Task: estimate the r²SCAN on HSE06 geometries result for B on Ga's site next to a vacancy of Ga in zinc-blende GaAs (F-43m) (charge 0, spin 3/2, about Cs symmetry, nucleus: As with 4 Ga at 2.45 to 2.47 Å, 8.35 Å from the atom with the most spin) (remark: the ground state is unsure; the isotropic part lacks core polarization; in a test radical the isotropic part was over 25% off the all-electron value).
Answer: isotropic ⁷⁵As hyperfine coupling a 11.2 MHz and axial ⁷⁵As hyperfine coupling b (A∥ = a + 2b) 5.50 MHz